DFT results

GeHf2O8Sn (Cmm2, no. 35) was studied in WC, where its electron effective mass equals 0.41 m_0. PbS3SeSn2Zn (Cm, no. 8) was studied in HSE06, where its electron effective mass equals 0.29 m_0. AuBr4K5 (C2/m, no. 12) was studied in PBEsol (remark: doubtful), where its electron effective mass equals 0.54 m_0. Within TM, MgNOY (P4/mmm, no. 123) is found to have an electron effective mass of 0.27 m_0. LaMo2N6Y (Amm2, no. 38) was studied in rVV10, where its electron effective mass equals 1.17 m_0. As2CdK3Rb (R3m, no. 160) was studied in PBEsol, where its electron effective mass equals 0.23 m_0. CaPbHfZrO6 (Cm) was studied in r²SCAN, where its electron effective mass equals 0.55 m_0. Within r2SCAN+D3(BJ), Hf2SSe5Zr (P3m1, no. 156) is found to have an electron effective mass of 0.52 m_0. Pb3S3SeSn (R3m, no. 160) was studied in mBJ (remark: doubtful), where its electron effective mass equals 0.20 m_0. LiLu3Na2S6 (C2/m, no. 12) was studied in r²SCAN (remark: doubtful), where its electron effective mass equals 0.49 m_0. Within r²SCAN, Ag2BaTe2 (P-3m1, no. 164) is found to have an electron effective mass of 0.14 m_0. Within rVV10, CrS4Se2W2 (P3m1, no. 156) is found to have an electron effective mass of 1.59 m_0.